{"compound": "rhombohedral LiMgSeI", "space_group": "#160", "method": "mBJ", "mean electron effective mass [electron masses]": 0.32}
{"compound": "orthorhombic BeHgS2", "space_group": "#31", "method": "r2SCAN", "mean electron effective mass [electron masses]": 0.24}
{"compound": "tetragonal ZnAl2HfN4", "space_group": "#121", "method": "r2SCAN+SOC", "mean electron effective mass [electron masses]": 0.49}
{"compound": "monoclinic CsNaIn2Br4", "space_group": "#10", "method": "r2SCAN+SOC", "mean electron effective mass [electron masses]": 0.50}
{"compound": "triclinic Cs4TlI3Cl2", "space_group": "#1", "method": "r2SCAN", "mean electron effective mass [electron masses]": 1.30}
{"compound": "rhombohedral MgPb3S2Se2", "space_group": "#160", "method": "HSE06", "mean electron effective mass [electron masses]": 0.26}
{"compound": "monoclinic MgZn2C3N6", "space_group": "#12", "method": "r2SCAN", "mean electron effective mass [electron masses]": 0.78}
{"compound": "trigonal MgCd2S3", "space_group": "#156", "system": "biaxially strained by +3.6% in the (0001) plane, cell otherwise fixed", "method": "WC", "mean electron effective mass [electron masses]": 0.15}
{"compound": "CsBaP", "space_group": "P4/nmm", "method": "r2SCAN", "mean electron effective mass [electron masses]": 0.34}
{"compound": "MgSeO4", "space_group": "Pmn21", "method": "r2SCAN", "mean electron effective mass [electron masses]": 0.51}
{"compound": "tetragonal K2CdTiO4", "space_group": "#82", "method": "LDA", "mean electron effective mass [electron masses]": 0.68}
{"compound": "MgZnSi2SbP3", "space_group": "P1", "method": "r2SCAN", "mean electron effective mass [electron masses]": 0.30}
{"compound": "PbZnSeTe", "space_group": "R3m", "method": "r2SCAN+rVV10", "mean electron effective mass [electron masses]": 0.49}
{"compound": "monoclinic Be2CdSe3", "space_group": "#9", "method": "rSCAN", "mean electron effective mass [electron masses]": 0.22}
{"compound": "monoclinic ZnCdSb4", "space_group": "#7", "method": "GAM", "mean electron effective mass [electron masses]": 0.11}
{"compound": "rhombohedral CaMgSe2", "space_group": "#160", "method": "HSE06", "mean electron effective mass [electron masses]": 0.70}
{"compound": "rhombohedral Hg2Mg3S5", "space_group": "#160", "method": "r2SCAN", "mean electron effective mass [electron masses]": 0.18}
{"compound": "Pb3CdSSe3", "space_group": "Imm2", "method": "r2SCAN+rVV10", "mean electron effective mass [electron masses]": 0.42}
{"compound": "trigonal Sn2PtSe6", "space_group": "#162", "method": "r2SCAN+rVV10", "mean electron effective mass [electron masses]": 0.49}
{"compound": "NaLi4NBr2", "space_group": "R-3m", "method": "r2SCAN", "mean electron effective mass [electron masses]": 0.35}
{"compound": "rhombohedral PbZn3Se4", "space_group": "#160", "method": "SCAN", "mean electron effective mass [electron masses]": 0.64}
{"compound": "K6O2Te", "space_group": "P-31m", "method": "mBJ", "mean electron effective mass [electron masses]": 0.56}
{"compound": "tetragonal LaMgAsO", "space_group": "#129", "method": "PBEsol", "mean electron effective mass [electron masses]": 0.37}
{"compound": "tetragonal CsTlSe", "space_group": "#129", "method": "PBEsol", "remark": "doubtful", "mean electron effective mass [electron masses]": 0.45}
{"compound": "tetragonal AgAuZnSiSe4", "space_group": "#82", "method": "HISS+SOC", "mean electron effective mass [electron masses]": 0.14}
{"compound": "monoclinic Rb2Li2SnO4", "space_group": "#12", "method": "optB88-vdW", "mean electron effective mass [electron masses]": 0.40}
{"compound": "Rb2HgSe2", "space_group": "I4/mmm", "method": "PBEsol", "mean electron effective mass [electron masses]": 0.38}
{"compound": "orthorhombic In5P4Sb", "space_group": "#44", "method": "LMBJ", "mean electron effective mass [electron masses]": 0.09}
{"compound": "orthorhombic NaHSe", "space_group": "#40", "method": "MGGAC", "mean electron effective mass [electron masses]": 0.43}
{"compound": "tetragonal Tl2LiIrCl6", "space_group": "#87", "method": "PBEsol", "mean electron effective mass [electron masses]": 0.77}
{"compound": "RhAl3S6", "space_group": "R-3", "method": "MVS", "mean electron effective mass [electron masses]": 0.76}
{"compound": "cubic LiHfIrSn", "space_group": "#216", "method": "r2SCAN", "remark": "doubtful: two programs disagree under PBEsol", "mean electron effective mass [electron masses]": 5.54}